wurtzite GaN, Cl atom occupying a N lattice site, charge +2, atom: Ga with 3 N at 1.88 to 1.89 Å and 1 Cl at 2.37 Å, 2.4 Å from the defect by r²SCAN ΔSCF (remark: such values missed their lab check, which had only other elements) => Ga 2p core-electron binding energy shift (ΔCEBE) relative to the pristine lattice 1.49 eV, Ga 2p initial-state CLS vs. defect-free bulk 1.55 eV, final-state relaxation contribution to the Ga 2p BE shift from the perfect-lattice value -0.06 eV
Mo at an Ti site in a-Ti₃₈B₂₅N₃₇, mean of the per-site values by RPBE on r²SCAN geometries (remark: not checked against measurements; a learned potential made the glass; the electronic state varies in some hops; sites were chosen for an easy hop of the host's atom) => hopping barrier to a neighbouring vacant Ti site 1.72 eV, E_a(vacancy hop) − E_a(Ti self-hop), from barrier difference minus vacancy binding 0.75 eV
Al₃Sc (space group Pm3̄m, cubic), Fe atom occupying a Sc lattice site by r2SCAN => relaxation volume in a 216-site supercell -9.2 Å^3, minimum interatomic distance between the defect atom and Al 2.82 angstrom, Bader charge of the Fe defect atom -0.31 e, Fe defect site moment along the supercell's total magnetic moment 2.71 Bohr magnetons
reaction Sc(NH₂)₃(g) + e⁻ → Sc(NH₂)₂(g) + NH₂⁻(g) by B2GP-PLYP-D3(BJ)//ωB97X-D3(BJ) (remark: not checked against measurements) => thermochemical threshold E_th(0 K) 3.72 eV
bare Mo(110), S atom (in C2H5S; bonded to C, and to 3 Mo of the surface) of the adsorbed product of the step EtSH → SEt* + H* (EtSH dissociates at a bond to H), coverage 0.89 per nm² by r²SCAN ΔSCF on r²SCAN+rVV10 geometries (remark: its lab check passed, but had no case like this; the product may have lower forms) => E_B(S 2p3/2) (E_F = 0, calibrated to one experimental line) 162.75 eV
InP (F-43m) with 6.25% of the In atoms replaced by C (1.2×10²¹ cm⁻³), ordered neutral dopants, undoped-host lattice (r2SCAN+rVV10), site sym. 3m by r2SCAN (remark: not checked against measurements; another form is close in energy, and other methods may prefer it) => mean lattice strain Δa/a on cell relaxation -1.142 %, ratio of linear lattice strain to dopant concentration, ε/N -9.32 Å^3, computed band gap change due to dopant-induced lattice strain alone 0.200 eV
second reaction intermediate (IM2) in the aqueous-phase Si–O scission of the SiO₂ model cluster SiF₃-OSi(OH)₂F by HF, 3 further explicit waters, etchant at 1 mol/L, associative path; at this point: adduct by B3LYP-D4/C-PCM => r(Si–O_leaving) 1.708 angstrom
F–Si(100)(2×1) with one Si–F bond per dimer atom, Cl atom (bonded to Si of the surface) of reacted SiHCl3 (split into Cl2FHSi (with F from the slab, with no bond to the surface) and Cl (on Si)), θ = 0.85 nm⁻² by HSE06 ΔSCF on r²SCAN+rVV10 geometries (remark: its lab check passed, but had no case like this; other products may be lower) => Cl 2p3/2 core-level binding energy (CLBE, from the surface's pre-adsorption vacuum level, aligned to one measured peak) 205.11 eV
GaSb (space group F4̄3m, cubic), antiphase boundary with (110) as its boundary plane by r2SCAN => normal displacement across the fault (positive for expansion) 0.016 angstrom
gas-phase bond cleavage of CF₃CH=CHF giving CF₃CCHF + H, parent molecule: (E)-1,3,3,3-tetrafluoropropene by B2GP-PLYP-D3(BJ)//ωB97X-D3(BJ) (remark: not checked against measurements) => BDE at 0 K 4.95 eV
non-crystalline InGaZnO₄, In atom (with a share of the trapped electrons; neighbours O at 2.18, 2.19, 2.33, 2.35 and 2.49 Å; nearest metal In at 2.94 Å; 5.32 Å from the defect) at interstitial H (charge -1; as a hydroxyl; nearest metals Zn at 2.3 Å, Ga at 2.4 Å, Zn at 2.6 Å, Ga at 2.7 Å and Zn at 2.7 Å) by r2SCAN (remark: a learned potential made the glass; the structure isn't a minimum in HSE06; it may ionize in a larger cell; metals trap two of the electrons, and in HSE06 such forms are almost never as stable as charge +1; includes a lasting rearrangement of the glass) => gain ΔN_s in sphere-integrated s-state occupation, referenced to the same atom in the defect-free system 0.10
the 180° domain wall on (31-40) in wurtzite InN, an IDB* with a kink every 3½ cells, whose step moves those kinks, at +2% biaxial strain across the polar axis by r2SCAN (remark: not checked against measurements; one structure has almost no gap) => domain wall formation energy per unit area 204.6 mJ/m², Peierls barrier of the domain wall per unit area 77.8 mJ/m²
single Cu impurity in carbon-doped silicon oxide (SiCOH) with 25% CH₂ bridging, charge state 0, averaged over the lowest-energy site in each cell by r2SCAN (remark: this method missed its lab check; the glass is a bond-switching model) => minimum interatomic distance to Cu 1.50 angstrom
aqueous reaction Si(OH)3(C≡CH) + H2O → C2H2 + Si(OH)4, undissociated solutes at 1 mol L⁻¹ in pure water, no explicit solvent molecules by PBE0-D3(BJ)/SMD//B3LYP-D4 (remark: checked against only a few measurements) => Gibbs free energy of reaction at 25 °C -60.9 kJ/mol
W (space group Im3̄m, cubic), [001]-oriented step edge on the (110) face, 11-fold coordinated W atom (neighbors within 3.28 Å) on the stepped (320) surface with 11.2 Å wide terraces and unreconstructed single-layer steps by PBEsol => z − z_bulk (z along the outward normal of the vicinal surface) 0.01 angstrom, average bond length change relative to bulk -0.3 %, centre of gravity of the occupied d states referenced to the Fermi energy -2.40 eV
the reaction SiHCl3* → SiCl3* + H* on Ni/Si-terminated NiSi(111) by RPBE//rev-vdW-DF2 => E_TS − E(gas-phase reactant) 0.72 eV
m-HfO₂, N–Sr complex (N_{O}–Sr_{Hf}), charge +3, at a 3-fold site of O, C1 symmetry, local vibrational mode: the 2nd highest of 2, mainly a stretch of O-N by PBEsol at r²SCAN's lattice (remark: its lab check passed, but had no case like this) => harmonic vibrational wavenumber 1153 1/cm
TiI₄ + SiH₃N(CH₃)₂ → Ti(N(CH₃)₂)I3 + SiH₃I (ligand exchange, gas phase) by CCSD(T)//ωB97X-D3(BJ) (remark: not checked against measurements) => ΔH_r(T = 298 K) -8.7 kJ/mol
B4 ZnO, Zn vacancy defect, total magnetic moment 2 μB for q = 0 and 1 μB for q = -1 by HISS (remark: this method missed its lab check) => acceptor ionization energy (0/−) 1.27 eV, acceptor level (0/−) below E_c 2.19 eV
hydroxylated m-ZrO₂(1̄11) surface (4.5 bridging OH/nm²), reaction O-H* + HfCl4 → O-HfCl3* + HCl at a full inhibitor layer of (dimethylamino)trimethylsilane (bound by SiMe3(NMe2) + H* → SiC3H9* + C2H7N; 3.0 per nm²), less one molecule per cell,, A = 1.33 nm², P = 10 Pa by transition-state theory on ωB97M-V//r²SCAN+rVV10 (remark: not checked against measurements; with estimated vibrations) => k_B T² d ln k/dT for the reaction from the adsorbed state at 250 °C 0.82 eV, decadic logarithm of the rate coefficient in s⁻¹ for reaction out of the adsorbed state at 250 °C 5.2, log10 of the rate constant of the reverse reaction in s⁻¹ at 250 °C 7.8, decadic logarithm of the reaction probability per incident molecule at 250 °C 0.0
non-crystalline Al₂O₃ with 7.2 surface OH groups per square nanometer, reaction O-H* + Mo(MeCp)(CO)2(NO) → O-Mo(CO)2(NO)* + MeCpH (Mo(MeCp)(CO)2(NO) = dicarbonyl(methylcyclopentadienyl)(nitrosyl)molybdenum) at a full inhibitor layer of (dimethylamino)trimethylsilane (bound by SiMe3(NMe2) + H* → SiC3H9* + C2H7N; 2.7 per nm²), 1.11 nm² of surface per supercell by optB88-vdW//r²SCAN+rVV10 (remark: not checked against measurements; one patch of a glass that a learned potential made; the slab has a lower form) => reaction energy before product desorption, relative to the separated reactants 1.45 eV, reaction energy from the separated reactants to the separated products 0.94 eV
Ru (space group P6₃/mmc, hexagonal) by RPBE => lattice parameter a 2.735 angstrom, lattice parameter c 4.311 angstrom
vacancy-compensated La-doped Pca2₁ ZrO₂, La on 6.25% of cation sites and vacancies on 1.56% of O sites, 0 GPa, one Zr₃₀La₂O₆₃ quasirandom supercell, spatially uniform +P to −P switching, cross-plane oxygen motion through Pbcm by r²SCAN+rVV10 => transition-state cell volume normalised by the number of cation sites 33.85 Å^3, computed band gap (at the transition state) 3.80 eV
Ir(C2H4)2Cp/H₂O thermal ALD process for Ir on Ir(111), doses: 10 Pa for 2 s then 100 Pa for 10 s, with 5 s purges by a mean-field microkinetic model on optB88-vdW//rev-vdW-DF2 (worse than guessing on published processes) (remark: this model missed its lab check; the model has no sink for the precursor's carbon, so any that stays limits growth) => lower bound of the atomic layer deposition temperature window, scanned over 50–400 °C 400 °C